Calculated properties

Task: estimate the r2SCAN meta-GGA result for Ti2Fe3Ge2 (R3m).
Answer: sunlight absorbed by an opaque piece 47 %, daylight through a 10 nm film 19 %, width of hyperbolic range 0.00 eV and mean interband ε2 from 800 to 2500 nm 33

Q: What does r²SCAN+rVV10 give for BaSn5Te7 (Cmcm, #63)?
A: The field gradient Vzz (Ba) is 6.61 ×10²¹ V/m², the field gradient's asymmetry (Ba) is 0.22, the quadrupole coupling size (Ba) is 37.7 MHz and the highest NQR line (Ba) is 19.0 MHz.

Q: What does r²SCAN+rVV10 give for NaTl3U2S6 (C2/m, #12)?
A: The mean Bader charge (Na) is 0.86 e, the mean Bader charge (Tl) is 0.60 e, the mean Bader charge (U) is 2.07 e and the mean Bader charge (S) is -1.14 e.

Q: What does r2SCAN meta-GGA give for CaHg3 (P63/mmc, #194)?
A: The elastic constant (C11) is 51.4 GPa, the elastic constant (C12) is 42.4 GPa, the elastic constant (C13) is 33.6 GPa, the elastic constant (C33) is 75.1 GPa and the elastic constant (C44) is 13.4 GPa.

Task: estimate the r²SCAN+U result for NaNiIrO4 (Imma).
Answer: hole mass (along b) 0.64 m_e, hole mass (along a) 6.1 m_e and hole mass (along c) 46 m_e

Task: estimate the r2SCAN meta-GGA result for Sr2Cu4GaSi3 (P-4m2, #115).
Answer: resistivity times mean free path along worst axis 16.6 ×10⁻¹⁶ Ω m²

Q: What does r2SCAN meta-GGA give for Ca3Ag11 (Immm, #71)?
A: The formation energy is -0.17 eV/atom.

Task: estimate the r2SCAN meta-GGA result for Ba4AlSn3 (Pmm2, #25).
Answer: volume 39.6 Å³/atom